HSE06 run on half-Heusler TmPtSb (remark: 4f levels left out) finished: calculated band gap = 0.67 eV
PBEsol run on Co2ZrIn (Fm-3m) finished: energy of formation = -0.30 eV/atom
HSE06 run on TlSc2AsSe2 (P-3m1, no. 164) finished: calculated least direct gap = 1.46 eV
r2SCAN+rVV10 run on Tl2SrSnTe4 (I-42m, no. 121) finished: volume = 34.1 Å³/atom